Simulation summary

According to TM, the point defect S_N (site 3 of 4) in Hf5Zr2C3N4 (Cm, #8) (1 out of 12) has a near-Fermi-level density of states (DOS, window half-width ≈ 0.4 eV) of 0.254 states/eV per atom.
According to r2SCAN, the neutral point defect v_Zn (site 3 of 4) in Mg3IrZn8 (P3m1, #156) (simulation box of 36 atoms) has a near-Fermi-level density of states (DOS, window half-width ≈ 0.4 eV) of 0.239 states/eV per atom.
At the MS0 level, the (110) surface of Pd2Ag2Al (I4/mmm) (6.1 Å film) shows an E_vac − EF of 4.43 eV.
At the MACE-MPA-0 (machine-learned potential) level, Cu3Ni3Sb2 (Fmmm, #69) shows an E_f of -0.01 eV/atom.
At the r2SCAN+D3(BJ) level, the point defect Zr_Hf in 1T-HfTe2 (P-3m1, #164) (1 out of 9) shows a lattice parameter a of 3.974 Å, a c-axis length of 6.760 Å, a ⟨dNN⟩ (dopant site, 6-fold coordination) of 2.902 Å and a change in average atomic volume of -0.010 %.
According to PBEsol, the BaMnRhP2(100) surface (I-4m2, #119) (thickness t = 5.9 Å) has a surface energy γ of 1.45 J m⁻².
According to PBEsol, a sheet of NbSn2S6 has an E_vac − EF of 5.66 eV.
At the r2SCAN level, InGa2Al3P6 (C2, #5) shows a cell volume per atom of 21.2 Å³ per atom.
At the SOGGA11 level, the point defect Ca_In in InS (Pnnm, #58) (1 out of 16) shows a total spin moment ms of the cell of 0.999 μB and a max. atomic spin moment ms of 0.219 μB.
According to MACE-MPA-0 (machine-learned potential), the neutral point defect O_i in AgCu6In (P-6m2, #187) (pure-element reservoirs, 24-atom supercell) has a formation energy of -0.59 eV.
According to r2SCAN, the neutral point defect v_Bi in PdSn6Bi2 (P31m, #157) (simulation box of 27 atoms) has a near-Fermi-level density of states (DOS, window half-width ≈ 0.4 eV) of 0.410 states/eV per atom.
According to r2SCAN+D3(BJ), the point defect Cd_Sc in ScIn2GaN4 (Cm, #8) (1 out of 4) has a ΔE_sub of 6.19 eV.